DFT results

Q: What does PBE0-D3(BJ)//ωB97X-D3(BJ) give for the reaction HfO₂(g) → HfO(g) + O(g) (remark: not checked against measurements)?
A: The bond dissociation energy D_0 is 5.44 eV.

Task: estimate the LAK on r2SCAN geometries result for a Zn atom (neighbours O at 1.95, 1.98, 2.04 and 2.10 Å; nearest metal Zn at 2.85 Å; 3.1 Å from the defect) at an O vacancy holding one H (charge 0; as H on metal; the missing O was bonded to 1 In and 2 Zn; nearest metals In at 1.6 Å, Zn at 2.2 Å, Zn at 2.4 Å, Zn at 3.1 Å and Ga at 3.4 Å) in amorphous oxide with a metal composition of In:Ga:Zn = 1:1:2 (remark: a learned potential made the glass; it may ionize in a larger cell; this form is never the stable one in HSE06).
Answer: s-orbital spin population in the atom's PAW sphere 0.001 electrons, spin-up minus spin-down p occupancy of the atom's PAW sphere 0.000 electrons and spin-up minus spin-down d occupation in the atom's PAW sphere 0.000 electrons

Task: estimate the r2SCAN ΔSCF on r2SCAN+rVV10 geometries result for an N atom (bonded to 2 C and Ta; N-C 1.46 Å, N-Ta 2.04 Å; one of 3 alike) of intact adsorbed Ta(NMe2)5 on bare CoSi2(111), ending in a Si-Co-Si trilayer (coverage 0.91 per nm²) (remark: not checked against measurements; at best metastable, as a reacted form is lower).
Answer: initial-state part of the N 1s shift (relative to N bonded to 2 C and Ta in gaseous Ta(NMe2)5, 1.44, 1.45 and 2.03 Å from its heavy neighbours, after adding the adsorbate-free surface's work function) 2.33 eV

Task: estimate the HSE06 on r2SCAN+rVV10 geometries result for B-doped layered hexagonal AlN (16.7% of cation sites, layers held flat) (epitaxially strained to the (0001) plane of the wurtzite phase at -2% biaxial strain, single Al₄₀B₈N₄₈ SQS) (remark: not checked against measurements).
Answer: VBM relative to the wurtzite film's VBM (anion-aligned) 0.89 eV and CBM relative to the wurtzite film's CBM (anion-aligned) -0.65 eV

Q: What does HISS give for one F atom replacing one O atom in a-InGaZnO₄ cooled at a rate of 3 K ps⁻¹ (EF at the CBM, chemical potentials referenced to ½F₂ and ½O₂) (remark: a learned potential made the glass; not checked against measurements; some sites trap no further electrons)?
A: The std. dev. of formation energy over sites, q = +1 is 0.42 eV.

Q: What does PBEsol on r2SCAN geometries give for the Ti interstitial in MoN [Pnma, orthorhombic] (remark: not checked against measurements; the perfect host can distort, which makes this less sure)?
A: The solution energy of Ti relative to bulk Ti is 5.58 eV.

Task: estimate the optB88-vdW//rev-vdW-DF2 result for the TiSi(210) surface reaction HCN* → CN* + H* (Si-terminated slab, cell edges b < c < a) (remark: not checked against measurements).
Answer: reaction energy with each species adsorbed separately 0.29 eV

Task: estimate the r2SCAN on PBEsol geometries result for Cu on W's site at the 1/2⟨111⟩ 71° mixed dislocation in W [Im-3m] (Burgers vector 1/2⟨111⟩, line along ⟨111⟩, glide plane (110), one defect per 8.2 Å of line) (remark: this method missed its lab check).
Answer: segregation energy to the dislocation, sign chosen so that positive means attraction 1.35 eV